Simulation summary

* ScNi₄Ge [Cccm]: DFT (r2SCAN) net spin moment 0.00 μ_B/atom
* CsC8 [P6/mmm]: r²SCAN+rVV10 net spin moment 0.00 μ_B/atom
* ZnRh₂Se₄ [Fd3̄m]: DFT (r2SCAN) net spin moment 0.00 μ_B/atom
* Rb₃As₂Br₉ [P3̄m1]: r²SCAN+rVV10 net spin moment 0.00 μ_B/atom
* BiCdO₂Br [P4mm]: r²SCAN+rVV10 net spin moment 0.00 μ_B/atom
* NaTaS₂ [P6₃/mmc]: DFT (r2SCAN) net spin moment 0.00 μ_B/atom
* CrB₂ [Pmmn]: DFT (r2SCAN) net spin moment 0.00 μ_B/atom
* GeSi4As [R-3m]: r²SCAN+D4 net spin moment 0.00 μ_B/atom
* Zn₈(SeO₅)(SeO₄)₇ [P1]: hybrid DFT (HSE06) net spin moment 0.00 μ_B/atom
* NaPbLaIr₆B₇N₇Te₁₂ [P3]: r²SCAN+rVV10 net spin moment 0.00 μ_B/atom
* NaPaO3 [Pnma]: DFT (r2SCAN) net spin moment 0.00 μ_B/atom
* molybdomenite (PbSeO₃): r²SCAN+rVV10 net spin moment 0.00 μ_B/atom